Computed values

crystal, functional, remark, result
"single Mg adatom on the diamond(111)–H surface at full termination, one H per top C site", HSE06//r2SCAN+rVV10, the same calculation in r2SCAN+rVV10 missed its lab check on barriers; a barrier under about 0.01 eV isn't resolved, hopping diffusion barrier in the easiest direction 0.003 eV
"atomic Co on a single HfSe2 sheet (1T polytype, isolated adatom)", DFT (PBEsol), the same calculation in r2SCAN+rVV10 missed its lab check on barriers; functionals disagree on its spin, hopping diffusion barrier in the easiest direction 1.064 eV
one Mn adatom on strained Cu(110) (ε_xx = ε_yy = +1.5%), RPBE, not checked against measurements, hopping diffusion barrier in the easiest direction 0.130 eV; hopping diffusion barrier in the second easiest direction 0.998 eV; barrier for exchange with a surface atom 0.145 eV
single Ge atom adsorbed on Ag(100), RPBE, the same calculation in r2SCAN+rVV10 missed its lab check on barriers, hopping diffusion barrier in the easiest direction 0.664 eV; barrier for exchange with a surface atom 0.412 eV
"single Al adatom on bare CoSi2(111), ending in a Si-Co-Si trilayer", rev-vdW-DF2, the same calculation in r2SCAN+rVV10 missed its lab check on barriers, hopping diffusion barrier in the easiest direction 0.812 eV
one W atom adsorbed on two Rh monolayers grown pseudomorphically on Ru(0001), DFT (PBEsol), not checked against measurements; the added element's arrangement is assumed, hopping diffusion barrier in the easiest direction 0.528 eV
one Mn adatom on strained Mo(110) (ε_xx = ε_yy = +1.5%), RPBE, not checked against measurements, hopping diffusion barrier in the easiest direction 0.255 eV
single Cl atom adsorbed on Al(110), r2SCAN+rVV10, this method missed its lab check on barriers, hopping diffusion barrier in the easiest direction 0.140 eV; hopping diffusion barrier in the second easiest direction 0.413 eV
one Pt adatom on strained W(110) (ε_xx = ε_yy = +1.5%), r2SCAN+rVV10, not checked against measurements, hopping diffusion barrier in the easiest direction 0.618 eV
a single Al adatom on Ni(100), r2SCAN+rVV10, this method missed its lab check on barriers, hopping diffusion barrier in the easiest direction 0.680 eV; barrier for exchange with a surface atom 1.146 eV
single Ti atom adsorbed on Zn(0001), DFT (PBEsol), the same calculation in r2SCAN+rVV10 missed its lab check on barriers; functionals disagree on its spin, hopping diffusion barrier in the easiest direction 0.645 eV
single W atom adsorbed on V(110), DFT (PBEsol), the same calculation in r2SCAN+rVV10 missed its lab check on barriers, hopping diffusion barrier in the easiest direction 0.335 eV
single Co adatom on the Ta(110) surface whose outermost layer is one-quarter Pb, DFT (PBEsol), "not checked against measurements; the adatom is metastable, as it's lower once it enters or rearranges the surface; functionals disagree on its spin; the added element's arrangement is assumed", hopping diffusion barrier in the easiest direction 1.488 eV
lone hydrogen adatom on bare cubic-phase TaN(100) with a distorted structure, RPBE, "the same calculation in r2SCAN+rVV10 missed its lab check on barriers; a soft, vacancy-free slab, unlike the real crystal", hopping diffusion barrier in the easiest direction 0.746 eV; hopping diffusion barrier in the second easiest direction 0.818 eV
one Cl atom adsorbed on a monolayer of h-BN, r2SCAN+rVV10, this method missed its lab check on barriers, hopping diffusion barrier in the easiest direction 0.261 eV
a single Cu adatom on Pt(111) with a quarter monolayer of I, DFT (PBEsol), not checked against measurements; the search for paths was incomplete; the added element's arrangement is assumed, hopping diffusion barrier in the easiest direction 0.352 eV